Simulation summary

Calculations on the (10-10) surface of Fe5Si (space group P-3m1) (13.6 Å film) with DFT-HSE06 (remark: doubtful: it includes the strain energy of another functional's geometry) yield a specific surface energy of 2.2 J/m2.
With DFT-r2SCAN, we obtain for a (100) slab of orthorhombic lead(II,IV) oxide (Pb₃O₄) (space group Pbam, #55) (10.2 Å film) a VBM depth below vacuum of 6.3 eV.
Calculations on tetragonal LaAg₈Zn₄ (space group I4/mmm, #139) with DFT-PBEsol yield a DOS near EF (about ±0.4 eV) of 0.416 states/eV per atom.
Calculations on the monoclinic Ge₃Se₄(110) surface (space group C2/m, #12) (3.6 Å film) with DFT-HSE06 (remark: doubtful) yield a work function φ of 4.7 eV.